Al vacancy near the interface of SiO2 on the polar faces of Al0.25Ga0.75N, 1.4 Å into the Al0.25Ga0.75N from interface 2, the N face, (000-1), of Al0.25Ga0.75N against SiO2, at a site bonded to 4 N by HSE06 hybrid DFT (remark: one site in one model; this method missed its lab check) → vertical level above valence band of Al0.25Ga0.75N (charge -2 to -3) 3.95 eV, relaxation energy after the vertical transition (charge -2 to -3) 0.96 eV, vertical level above valence band of Al0.25Ga0.75N (charge -3 to -2) 2.17 eV, relaxation energy after the vertical transition (charge -3 to -2) 0.82 eV, mass-weighted displacement ΔQ between the charge states (-2/-3) 3.8 amu^½ Å
N_O defect near the Al2O3-on-Al0.25Ga0.75N(0001) interface, 1.0 Å into the amorphous Al2O3 from interface 1, the Ga face, (0001), of Al0.25Ga0.75N against Al2O3, at a site bonded to 2 Al + 1 Ga by HSE06 hybrid DFT (remark: one site in one model; the glass itself may hold the carrier; a nearby site is lower; a lower state of another sort isn't counted; includes a wider rearrangement of the stack; not converged with the cell's size; this method missed its lab check; includes rebonding) → vertical level above valence band of Al0.25Ga0.75N (charge +3 to +2) 2.63 eV, relaxation energy after the vertical transition (charge +3 to +2) 1.96 eV, mass-weighted displacement ΔQ between the charge states (+3/+2) 7.5 amu^½ Å